First-principles data

crystal	space group	system	theory	remark	result
adsorbed C2H4 on the Mo–Si-terminated t-MoSi2(110) surface (t = tetragonal)	-	-	detailed balance with unit sticking on r²SCAN+rVV10//rev-vdW-DF2	the same calculation in rev-vdW-DF2 missed its lab check on binding energies	lg(k_des/s⁻¹) at T = 200 °C 2.3; lg(k_des/s⁻¹) at T = 300 °C 4.9; lg(k_des/s⁻¹) at T = 400 °C 6.8
AuSn2	Pbca	r2SCAN structure, axes a < b < c	r²SCAN with spin–orbit coupling	-	Sharvin conductance per unit area through the (001) plane 0.208 ×10¹⁵ S/m²; Sharvin conductance per unit area through the (100) plane 0.267 ×10¹⁵ S/m²; Sharvin conductance per unit area through the (010) plane 0.261 ×10¹⁵ S/m²; Sharvin conductance per unit area through the (110) plane 0.269 ×10¹⁵ S/m²; Sharvin conductance per unit area through the (101) plane 0.260 ×10¹⁵ S/m²; Sharvin conductance per unit area through the (011) plane 0.250 ×10¹⁵ S/m²
slab model of the antipolar orthorhombic Pbca HfO2 (001) surface (free-standing, 2 cation layers)	-	bare slab, Miller indices for a 10.0 × 5.2 × 5.0 Å cell	r²SCAN+rVV10	not checked against measurements; the film left that phase as it relaxed, and what it became depends on the search	average bond length in cation layer 1 from the surface (averaged over both surfaces) 2.022 Å
InGaZnO4 (R3m) with Ge on 6.25% of the Zn sites (7.7×10²⁰ cm⁻³)	-	crystal with Ga and Zn in separate layers, periodic array of neutral dopants, at the undoped r2SCAN lattice, no spin-orbit coupling	DFT-r2SCAN	not checked against measurements	E_F − E_CBM 1.423 eV
polar orthorhombic (Pca21) HfO2 with Al on 6.25% of the cation sites and compensating vacancies on 1.56% of the O sites, with the dopants filling adjacent cation planes in turn, normal to the polar phase's b axis	-	stress-free Hf30Al2O63 supercell, uniform polarization switching with interchange of the polar and nonpolar layers	HSE06 on r²SCAN+rVV10 geometries	not checked against measurements; may be too low, as this method's own top may lie elsewhere; another path to the same state is lower	barrier height for polarization switching 29.6 meV per formula unit
symmetric tilt boundary on the (11-24) plane of hcp osmium, rotation axis [1-100]	-	-	PBEsol + Landauer transport	the same calculation in r2SCAN missed its lab check	area-normalized resistance 1.15 fΩ m²; mean electron reflection probability 63.0 %; ballistic Landauer conductance per unit area 0.5473 ×10¹⁵ S/m²
α-cristobalite SiO2(101) with single silanols (one OH per surface Si) at 4.9 per nm²	-	reaction OH* + aniline → NHPh* + H2O (surface group's replacement), lateral cell area of 1.63 nm²	transition-state theory on HSE06-D3(BJ)//r²SCAN+rVV10	not checked against measurements	log10 r (r in s⁻¹ per free site), from the gas phase at 1 Torr and 100 °C -13.5; log10 r (r in s⁻¹ per free site), from the gas phase at 1 Torr and 200 °C -10.8; log10 r (r in s⁻¹ per free site), from the gas phase at 1 Torr and 300 °C -8.9; log10 r (r in s⁻¹ per free site), from the gas phase at 1 Torr and 400 °C -7.6; log10[k(100 °C)/s⁻¹], starting from the adsorbed state -11.6; log10[k(200 °C)/s⁻¹], starting from the adsorbed state -6.6
one molybdenum atom incorporated on the silicon sublattice in the outermost plane of the silicon-terminated (111) face of NiSi2	-	off-site relaxation of Mo	BEEF-vdW on rescaled rev-vdW-DF2 geometries	the same calculation in rev-vdW-DF2 missed its lab check on pure metals	substitution energy of Mo for Si relative to bulk Mo and bulk Si 0.23 eV; energy change on moving the impurity to this site from an equivalent site 4.6 Å below the surface -0.36 eV
gas-phase dissociative ionization e⁻ + Cu(acac)(NH3) → Cu(acac) + NH3⁺ + 2 e⁻	-	acac: acetylacetonato	B2GP-PLYP-D3(BJ)//ωB97X-D3(BJ)	not checked against measurements	thermochemical reaction threshold ΔE(0 K) 11.28 eV
the gas-phase reaction GeH3(NCO) → GeH2 + HNCO	-	-	CCSD(T)//PBE0-D3(BJ)	not checked against measurements	reaction enthalpy at 298 K 184.9 kJ mol⁻¹
beta-Si3N4	P63/m	Re on Si's site, net spin 1 μB at charge 0 and 0 μB at charge -1	DFT-HSE06	such energies were too low in their lab check	photon energy of vertical emission on electron capture at charge 0, if radiative 1.64 eV; vertical optical transition energy for electron ionization at q = -1 2.97 eV; vertical emission energy for radiative hole capture at charge state -1 2.80 eV; optical ionization energy (vertical) for hole detrapping from charge 0 4.13 eV
activated complex through which SiCl4 and SiH3N(CH3)2 exchange ligands in the gas phase to form SiCl3N(CH3)2 and SiH3Cl	-	along the singlet reaction coordinate	ωB97X-D3(BJ)	-	magnitude of the imaginary wavenumber 219 cm^-1; Hirshfeld fragment charge (first reactant) -0.14 e
transition state for the gas-phase abstraction reaction NbF5 + SiCl3 → NbF4 + SiCl3F	-	reaction path with spin multiplicity 2	ωB97X-D3(BJ)	-	magnitude of the imaginary wavenumber 123 cm^-1; r(Nb–Si) for the extra bond linking the two reactants 2.82 Å; Nb–Si Mayer BO (additional inter-reactant bond) 0.42; Hirshfeld fragment charge (first reactant) -0.14 e; sum of atomic spin populations over the first reactant 0.43
amorphous HfO2 on an amorphous In3GaZn2O8 substrate	-	Hf atom (bonded to 7 O at 2.03 to 2.22 Å; 2.1 Å from the defect's centre; 6.1 Å into the amorphous HfO2 from the interface) at an O vacancy (charge +2; 4.4 Å into the amorphous HfO2 from the interface) in a stack	DFT-HSE06	one small model of the interface; includes a wider rearrangement of the stack; atoms move off their sites; the defect has rebonded away from its first site	IAO atomic charge of hafnium in the electronic ground state 1.54 e
fluorite-type CoSi2	Fm-3m	P migration by the vacancy mechanism, path: the lowest for long-range travel, on Si's site, paired with a vacancy of Si	RPBE	not checked against measurements	migration barrier E_m 1.91 eV; migration volume (positive if pressure raises the barrier) 3.4 Å3; strain derivative of the migration barrier for biaxial strain in the (001) plane (tensile positive), minimum over orientations -183 meV/%; maximum ∂E_m/∂ε_biax over orientations, (001) plane, tensile strain positive 51 meV/%; lowest (signed) strain coefficient of the migration energy among orientations, under uniaxial tension along [100] -56 meV/%; upper limit over orientations of the slope of hopping barrier versus tensile strain, uniaxial loading along [100] 88 meV/%
amorphous Ta2O5 surface bearing 4.7 OH groups per nm²	-	bis(ethylcyclopentadienyl)ruthenium adsorbed on a full inhibitor layer of acetic acid (bound by AcOH + OH* → C2H3O2* + H2O; 3.9 per nm²), less one molecule per cell,, slab cell with a surface area of 1.27 nm²	r²SCAN+rVV10	not checked against measurements; includes a rearrangement of the surface; one patch of a glass that a learned potential made; the slab has a lower form	adsorption energy for molecular (undissociated) adsorption, negative if favourable -1.41 eV
a-InGaZnO (In:Ga:Zn = 5:1:6)	-	In atom (bonded to 5 O; 2.12 Å from the defect) at an O vacancy (charge +2; the missing O was bonded to 4 In; nearest metals In at 1.7 Å, In at 2.1 Å, In at 2.3 Å, In at 2.5 Å and Zn at 3.2 Å)	DFT-r2SCAN	such values missed their lab check, which had only other elements; a learned potential made the glass; includes a lasting rearrangement of the glass	C_Q (e²qQ/h) of ¹¹⁵In 189 MHz; asymmetry parameter of the nuclear quadrupole interaction 0.12
cation-deficient wurtzite AlN with 2.08% of cation sites vacant to compensate O on 6.25% of anion sites	-	no applied stress, Al47N45O3 supercell, polarization reversed uniformly by way of the layered hexagonal phase	DFT-r2SCAN	not checked against measurements	barrier height for polarization switching 215.9 meV per formula unit; energy difference between the reversed and initial states at fixed dopant positions 0.0 meV per formula unit
ReAl6	Cmcm, #63	Re vacancy defect (Vac_Re)	DFT-r2SCAN	not checked against measurements; a lower path may exist; may not be converged with the cell's size	migration volume along a 1.6 Å3; Vineyard attempt frequency along a 57 THz; magnitude of the imaginary frequency at the saddle point for migration along a 1.7 THz
W(100) without adsorbates	-	one impact of a neutral 15 eV He atom, incident along the normal, on a line that passes 1.87 Å from W at the top and 0.60 Å from W 1.5 Å below the top, slab at 0 K, at the moment of the greatest force on the projectile	r²SCAN molecular dynamics	one trajectory, not a mean	force acting on the projectile 35.9 eV/Å; distance r from the incident particle to the nearest W atom 1.21 Å; depth of the projectile relative to the highest host atom (positive below, negative above) 0.57 Å; E_kin of the projectile 3.47 eV
hexafluorobutadiene adsorbed on Ge(100)-(2×1), with one H on each dimer atom	-	coverage 0.78 per nm², intact	r²SCAN+rVV10	at best metastable, as a reacted form is lower in r2SCAN+rVV10	minimum non-bonding separation of adsorbate F from surface Ge 3.35 Å
Ta((CH3)3CN)(N(CH3)2) adsorbed on Al-terminated Al3Ta(110)	-	-	r²SCAN+rVV10//rev-vdW-DF2	the same calculation in rev-vdW-DF2 missed its lab check	formation energy referenced to solid Ta and gas-phase CH4, NH3 and H2 3.50 eV
polar Pca2₁ phase of ZrO2 with 6.25 cat.% Ti	-	film orientation (111), -1% biaxial strain, Zr30Ti2O64 simulation cell, one quasi-random structure	r²SCAN+rVV10	-	volume/cation 33.18 Å3; average polar distortion amplitude per anion, measured from the fluorite positions 0.294 Å; average in-plane stress (positive = tensile, negative = compressive) -3.9 GPa
C	Fd-3m	interstitial Ti, neutral, 1e20 defects/cm³	PBEsol (partly with r²SCAN force constants) + T-matrix and Boltzmann transport	the same calculation in r2SCAN missed its lab check; from a small supercell, whose images affect the defect strongly	lattice thermal conductivity at 300 K with a boundary scattering length of 20 nm 54.3 W m-1 K-1; lattice thermal conductivity at 300 K with a boundary scattering length of 100 nm 121 W m-1 K-1; lattice thermal conductivity at 300 K with a boundary scattering length of 1000 nm 219 W m-1 K-1